orthorhombic TaRuZnNi (#47) | LDA | density of states N(E) averaged over approximately EF ± 0.2 eV: 0.647 states/eV per atom | mean Fermi speed: 3.211 10⁵ m/s
tetragonal MgTa₂Ti (#123) | HISS+SOC | density of states N(E) averaged over approximately EF ± 0.2 eV: 0.606 states/eV per atom | mean Fermi speed: 3.252 10⁵ m/s
monoclinic VSn₂Se₄Te₂ (#12), lattice fixed to that of VPt₂Se₄Te₂ | HSE06 | density of states N(E) averaged over approximately EF ± 0.2 eV: 0.287 states/eV per atom | spin polarization near the Fermi level: 6.33 % | max. atomic spin moment ms: 1.874 μB
cubic K₂TiTaO₆ (#225) | SCAN+rVV10 | density of states N(E) averaged over approximately EF ± 0.2 eV: 0.462 states/eV per atom
W3VC4 (Amm2) | r2SCAN | density of states N(E) averaged over approximately EF ± 0.2 eV: 0.447 states/eV per atom
hexagonal Cu₂SbTe (#187) | r²SCAN+SOC | density of states N(E) averaged over approximately EF ± 0.2 eV: 0.440 states/eV per atom
Ag4Cu (I4/mmm) | HSE06 | density of states N(E) averaged over approximately EF ± 0.2 eV: 0.224 states/eV per atom
tetragonal Ta₃NbMo₂ (#123) | WC | density of states N(E) averaged over approximately EF ± 0.2 eV: 0.936 states/eV per atom
tetragonal HfTi₂Zn (#123) | HSE06 | density of states N(E) averaged over approximately EF ± 0.2 eV: 0.669 states/eV per atom
hexagonal WSn (#191) | TPSS | density of states N(E) averaged over approximately EF ± 0.2 eV: 0.545 states/eV per atom
SrNi2Al (R-3m) | HSE06 | density of states N(E) averaged over approximately EF ± 0.2 eV: 0.378 states/eV per atom | mean Fermi speed: 5.533 10⁵ m/s | VRH shear modulus G: 28.03 GPa | Young's modulus (Voigt–Reuss–Hill average): 73.76 GPa | C11: 139.4 GPa | C12: 67.80 GPa
CaPdZnGa (R3m) | PBEsol | density of states N(E) averaged over approximately EF ± 0.2 eV: 0.501 states/eV per atom | mean Fermi speed: 6.016 10⁵ m/s | VRH shear modulus G: 28.31 GPa | Young's modulus (Voigt–Reuss–Hill average): 73.53 GPa | C11: 146.5 GPa | C12: 75.64 GPa
Heusler-type trimanganese silicide, -3.6% uniaxial strain parallel to [001] | WC | density of states N(E) averaged over approximately EF ± 0.2 eV: 1.082 states/eV per atom | mean Fermi speed: 1.740 10⁵ m/s | spin polarization near the Fermi level: 62.21 % | max. atomic spin moment ms: 2.039 μB [experimental value: unstrained Mn3Si (Heusler type, Fm-3m): ordered moment 0.2 μB (for Mn, Mn II site, approximate)]
monoclinic Ag₄AuSn (#5) | WC | density of states N(E) averaged over approximately EF ± 0.2 eV: 0.253 states/eV per atom
tetragonal NiCu (#141) | LDA | density of states N(E) averaged over approximately EF ± 0.2 eV: 1.389 states/eV per atom | mean Fermi speed: 1.667 10⁵ m/s
rhombohedral Ga₂NAs (#160) | HISS | density of states N(E) averaged over approximately EF ± 0.2 eV: 0.074 states/eV per atom